Calculated properties

[DFT-r2SCAN] YZr5O12 (space group P1): CBM effective mass = 5.70 mₑ
[DFT-r2SCAN] magnesium indium sulfide (space group P4₁22): average Mg Bader charge = 1.70 e, average In Bader charge = 1.43 e, average S Bader charge = -1.14 e
[r2SCAN+rVV10] Cu₂CdSnTe₃Se (space group Cm): elastic stiffness C11 = 87.4 GPa, elastic stiffness C12 = 28.7 GPa, elastic stiffness C13 = 46.2 GPa, elastic stiffness C22 = 88.3 GPa, elastic stiffness C23 = 45.5 GPa, elastic stiffness C33 = 71.6 GPa
[DFT-r2SCAN] Lu₃O₄Br (space group Cmcm): m_h* along a = 2.2 mₑ, hole effective mass along [001] = 3.6 mₑ, hole effective mass along the b axis = 5.0 mₑ
[DFT-r2SCAN] VCo₂Cu (space group Fm3̄m): ΔH_f = -0.02 eV/atom
[DFT-r2SCAN] VRuIr (space group Cmcm): V 3d electron count per atom (filled states) = 3.9, occupied V 3d band center relative to the Fermi level = -1.95 eV, Ru 4d electron count per atom (filled states) = 7.2, occupied Ru 4d band center relative to the Fermi level = -3.02 eV, Ir 5d electron count per atom (filled states) = 7.9, occupied Ir 5d band center relative to the Fermi level = -3.66 eV
[r2SCAN+rVV10] tin monosulfide (space group P6₃mc): absorption cross section per unit volume of a small sphere in water from 400 to 700 nm = 4.5 μm²/μm³, absorption cross section per unit volume of a small sphere in water from 700 to 1350 nm = 0.28 μm²/μm³
[DFT-r2SCAN] La₈CoRh₂Pd (space group P2/m): mean atoms-in-molecules (AIM) basin volume for La = 30.7 Å^3, mean atoms-in-molecules (AIM) basin volume for Co = 29.4 Å^3, mean atoms-in-molecules (AIM) basin volume for Rh = 36.0 Å^3, mean atoms-in-molecules (AIM) basin volume for Pd = 38.9 Å^3